{"formula": "AlAuTi", "sg": "P-6m2", "xc": "GAM", "energy of formation [eV per atom]": -0.2}
{"formula": "GaInPAs", "sg": "Pmm2", "xc": "PET-MAD-S 1.6 (machine-learned potential)", "energy of formation [eV per atom]": -0.4}
{"formula": "KYSTe", "sg": "R3m", "xc": "GGA-PBEsol", "energy of formation [eV per atom]": -1.6}
{"formula": "BaYZn4", "sg": "Immm", "xc": "GGA-PBEsol", "energy of formation [eV per atom]": -0.2}
{"formula": "Ag8SeF6", "sg": "R-3", "xc": "MS1", "remark": "doubtful: it includes the strain energy of another functional's geometry", "energy of formation [eV per atom]": -0.7}
{"formula": "YPt2Ag", "sg": "I4/mmm", "xc": "BEEF-vdW", "energy of formation [eV per atom]": -0.8}
{"formula": "CdNaP", "sg": "P6_3/mmc", "xc": "r²SCAN", "energy of formation [eV per atom]": -0.4}
{"formula": "Na2Ca2SeTeF2", "sg": "P4mm", "xc": "vdW-DF", "energy of formation [eV per atom]": -2.4}
{"formula": "Cd3MgS2Se2", "sg": "R3m", "xc": "GGA-PBEsol", "energy of formation [eV per atom]": -0.8}
{"formula": "ZnMgGe2P4", "sg": "I-4", "xc": "GGA-PBEsol", "energy of formation [eV per atom]": -0.2}
{"formula": "Pb5S3Se2", "sg": "R-3m", "xc": "r2SCAN+rVV10", "energy of formation [eV per atom]": -0.7}
{"formula": "SnTaTi2", "sg": "Fm-3m", "xc": "r²SCAN", "energy of formation [eV per atom]": -0.2}
{"formula": "Zn2CaSi2", "sg": "P6_3/mmc", "xc": "MS0", "remark": "doubtful: it includes the strain energy of another functional's geometry", "energy of formation [eV per atom]": 0.0}
{"formula": "Ru3Mn3NbTa2Ti3", "sg": "Cmm2", "xc": "HSE", "energy of formation [eV per atom]": -0.3}
{"formula": "Au2V", "sg": "I4/mmm", "xc": "TPSS", "remark": "not the ground state; doubtful: it includes the strain energy of another functional's geometry", "energy of formation [eV per atom]": 0.0}
{"formula": "PbAlRe", "sg": "P4/nmm", "xc": "LDA", "remark": "doubtful: it includes the strain energy of another functional's geometry", "energy of formation [eV per atom]": 0.3}
{"formula": "Rb3AuC4N4", "sg": "R3c", "xc": "HSE", "remark": "doubtful: the cell isn't fully relaxed", "energy of formation [eV per atom]": -0.2}
{"formula": "ScLa2Zn3", "sg": "P4/mmm", "xc": "N12", "energy of formation [eV per atom]": -0.3}
{"formula": "TeO2", "sg": "Pmc2_1", "xc": "HSE06+D3(BJ)", "energy of formation [eV per atom]": -0.9, "observed": "TeO2 (P41212): formation enthalpy = -77.69 kcal/mol, or -1.123 eV/atom (298 K)"}
{"formula": "Sc3Te2Se", "sg": "P-3m1", "xc": "PET-OMat-S (machine-learned potential)", "energy of formation [eV per atom]": -1.3}
{"formula": "GaAlSe5", "sg": "I-4", "xc": "r²SCAN", "energy of formation [eV per atom]": -0.6}
{"formula": "SnCoLa3", "sg": "Pm-3m", "xc": "HSE", "energy of formation [eV per atom]": -0.4}
{"formula": "HfScMg", "sg": "I4mm", "xc": "GGA-PBEsol", "energy of formation [eV per atom]": 0.0}
{"formula": "PbSi8C", "sg": "R3m", "xc": "GGA-PBEsol", "energy of formation [eV per atom]": 0.4}
{"formula": "ZnMg3O4", "sg": "Cmmm", "xc": "MACE-MPA-0 (machine-learned potential)", "energy of formation [eV per atom]": -2.5}
{"formula": "FeNbHf", "sg": "Imma", "xc": "LAK", "remark": "doubtful: it includes the strain energy of another functional's geometry", "energy of formation [eV per atom]": 0.2}
{"formula": "PbSr3O4", "sg": "I4mm", "xc": "r2SCAN+rVV10", "energy of formation [eV per atom]": -2.4}
{"formula": "CuAuPtHf", "sg": "I-4m2", "xc": "HSE", "remark": "doubtful: it includes the strain energy of another functional's geometry", "energy of formation [eV per atom]": -0.6}
{"formula": "MnNb4", "sg": "I4/m", "xc": "HSE", "energy of formation [eV per atom]": 0.3}
{"formula": "KPF6", "sg": "Fm-3m", "xc": "PET-MAD-S 1.6 (machine-learned potential)", "energy of formation [eV per atom]": -3.0, "observed": "KPF6 (phase not stated): formation enthalpy = -2337 kJ/mol"}
{"formula": "MoMn3", "sg": "Immm", "xc": "r²SCAN", "remark": "doubtful", "energy of formation [eV per atom]": 0.1}
{"formula": "Cs2RbOCl", "sg": "P4/mbm", "xc": "MACE-MPA-0+D3(BJ) (machine-learned potential)", "energy of formation [eV per atom]": -1.5}